DFT results

According to r2SCAN meta-GGA, an interstitial H atom near the interface of an Al2O3 layer on Ge(001) (0.3 Å into the Ge from interface 2, the lower (001) face of Ge against Al2O3, bonded to 1 O at charge +1, bonded to 1 O at charge -1) (remark: one site in one model; the H stays a proton, with its electrons on the stack's own atoms; its depth differs with its charge; the same calculation in HSE06 missed its lab check) has a transition level above valence band of Ge (+1/-1) of 0.18 eV.